When the HF/H$_{3}$O⁺ pathway for Si–N cleavage of the SiO_xN_y model cluster Si(OSiH$_{3}$)(NH$_{2}$)$_{2}$-NHSiH$_{3}$ in water (3 additional explicit water molecules, 1 M preassociated etchant, associative pathway) is calculated with r²SCAN-D4/SMD//B3LYP-D4 (remark: this method missed its lab check; probably overstates the barrier, as another protonated group would leave first; ωB97M-V's Si-N barriers are far below those from measured etch rates), the ΔG‡(25 °C, largest rise from reactants or any earlier minimum) is 23.8 kJ/mol and the log10 of the Eyring rate constant per bond (s⁻¹) at 25 °C and 1 M preassociated etchant is 8.6. We ran r²SCAN-D4/SMD//B3LYP-D4 on the cleavage of the Si-N bond in Si(NHSiH$_{3}$)$_{2}$(OH)-NHSiH$_{3}$ (Si3N4 cluster model) by aqueous HF in the presence of acetic acid (3 additional explicit water molecules, 1 M preassociated etchant, associative pathway) (remark: this method missed its lab check; ωB97M-V's Si-N barriers are far below those from measured etch rates) and found that its ΔG‡(25 °C, largest rise from reactants or any earlier minimum) is 32.9 kJ/mol and its log10 of the Eyring rate constant per bond (s⁻¹) at 25 °C and 1 M preassociated etchant is 7.0.